DFT results

Within r2SCAN meta-GGA, a vacancy of O next to interstitial H in Cu2O (Pn-3m) (charge -1, C2v symmetry, local vibrational mode: the highest of 2) is found to have a fraction of the mode's kinetic energy localized on the defect's H atom of 0.98 and an angular deviation from ⟨100⟩ of the motion of the hydrogen atom in the defect of 0 °. An Y atom occupying a Hf lattice site paired with an Al atom occupying a Hf lattice site in ferroelectric orthorhombic HfO2 (charge-state-specific ground-state geometry) was studied in HSE06 hybrid DFT (remark: not checked against measurements), where its V_rel (q = -2, EF = VBM) equals 4.8 Å3, its relaxation volume (charge state -2, electron reservoir at the CBM) equals 1.9 Å3, its sensitivity of the defect formation energy to biaxial tensile strain in the (001) plane, charge state -2, electron chemical potential at the VBM equals -48 meV/% and its strain coefficient of the formation energy for uniaxial stress along [100], tension positive, charge state q = -2, EF = VBM equals 10 meV/%. surface-bound CH3NC(CH3)N on aluminum-terminated NiAl(100) was studied in rev-vdW-DF2, where its net Bader charge of the adsorbate equals -1.71 e, its work-function difference between the surface with and without the adsorbate, one adsorbate per 1.0 nm² equals -0.70 eV and its highest harmonic vibrational frequency of the adsorbate equals 3048 cm⁻¹. Within r2SCAN meta-GGA, a Ga atom (bonded to 4 O at 1.83 to 1.87 Å) in a-InGaZnO (In:Ga:Zn = 1:2:1) (quenched sample no. 8, free of defects) (remark: such values missed their lab check; a learned potential made the glass) is found to have a ⁷¹Ga quadrupolar coupling constant C_Q of 12.2 MHz and an asymmetry parameter η of the electric field gradient tensor of 0.44. a single Co adatom on the Ru(0001) surface alloy with 25 at.% Bi in the outermost layer was studied in r2SCAN+rVV10 (remark: not checked against measurements; the adatom is metastable, as it's lower once it enters or rearranges the surface; the slab's magnetism may be an artefact; the clean slab's structure differs between functionals; the added element's arrangement is assumed), where its adatom migration barrier for hopping in the most favorable direction equals 0.806 eV and its Ea for exchange with a surface atom equals 0.680 eV. Within LAK on r2SCAN geometries, an In atom (bonded to 5 O; to 6 O without the defect; 2.57 Å from the defect) at an O vacancy with one H 2.5 Å away (charge -1; as H on metal; the missing O was bonded to 4 In; the metals nearest to the vacant site are In at 1.6 Å, In at 1.9 Å, In at 2.4 Å, In at 2.6 Å and Zn at 3.6 Å) in amorphous InZnO_x (In/Zn = 2/1) (remark: such values missed their lab check, which had only other elements; a learned potential made the glass; it may ionize in a larger cell; metals trap two of the electrons, and in HSE06 such forms are almost never as stable as charge +1) is found to have a ¹¹⁵In quadrupolar coupling constant C_Q of 281 MHz. Within DD-PBE0, low-density a-InGaZnO4 (5.53 g/cm³) with interstitial H (168-atom supercell, sample 5, EF at the CBM, referenced to ½H2) (remark: a learned potential made the glass; the activation energy is too high, to judge by measurements) is found to have an E_f + Em (lowest formation energy, long-range migration barrier), q = +1 of 0.66 eV. The band of the symmetric N-C stretch of CH3 bonded to N (3 modes per cell) at the reacting site after the step O-SiMe3* + Sn(NMe2)4 → O-Sn(NMe2)3* + SiMe3(NMe2) (earlier: SiMe3(NMe2) binds at O-H and loses NMe2 as HNMe2) on (101)-oriented alpha-cristobalite SiO2 with 4.9 Q3 Si-OH surface sites per nm² (cell area 1.6 nm²) was studied in DFT (PBEsol) (remark: not checked against measurements; the product may have lower forms), where its infrared intensity per cell for polarization perpendicular to the surface equals 44 km/mol.